Simulation summary

Compound; System; Theory; Remark; Result
amorphous InGaZnO4 with 6.9 OH per nm²; "surface Ga atom (bonded to 4 O, and to O of the adsorbate; 1.1 Å below the adsorbate-free surface's top heavy atom) beside the adsorbed product of the step O-MoF5* + H2O → O-MoF4(OH)* + HF (earlier: MoF6 binds at O-H and loses F as HF), coverage 0.86 per nm²"; HSE06 ΔSCF on r2SCAN+rVV10 geometries; "its lab check passed, but had no case like this; one small patch, and a learned potential made the glass; the surface is metastable, as it has a lower form; its calibration, in a metal, may not carry over; the product may have lower forms"; Ga 2p3/2 BE (vs. E_vac of the adsorbate-free surface, one-point calibration to experiment) 1122.41 eV
clean β-Ga2O3(010) surface; "surface Ga atom (bonded to 3 O, and to 2 F of the adsorbate; 0.1 Å above the adsorbate-free surface's top heavy atom) beside reacted MoF6 (split into F4Mo (on Ga and O) and 2 × F (on Ga)), surface coverage 0.73 nm⁻²"; r2SCAN ΔSCF on r2SCAN+rVV10 geometries; "its lab check passed, but had no case like this; the surface is metastable, as it has a lower form; its calibration, in a metal, may not carry over; other products may be lower"; Ga 2p3/2 BE (vs. E_vac of the adsorbate-free surface, one-point calibration to experiment) 1124.08 eV
α-cristobalite SiO2(101) with 4.9 single silanols per nm²; Ga atom (bonded to 3 C, and to O of the surface) of intact adsorbed Ga(tBu)3, coverage 0.61 per nm²; r2SCAN ΔSCF on r2SCAN+rVV10 geometries; "its lab check passed, but had no case like this; its calibration, in a metal, may not carry over"; Ga 2p3/2 BE (vs. E_vac of the adsorbate-free surface, one-point calibration to experiment) 1121.43 eV
bare Cu(111); Ga atom (bonded to 3 Cu of the surface) of reacted GaI3 (split into GaI (on Cu) and 2 × I (on Cu)), coverage 1.14 per nm²; PBEsol ΔSCF on r2SCAN+rVV10 geometries; "its lab check passed, but had no case like this; its calibration, in a metal, may not carry over; other products may be lower"; Ga 2p3/2 core-level binding energy (CLBE, Fermi-level reference, aligned to one measured peak) 1116.60 eV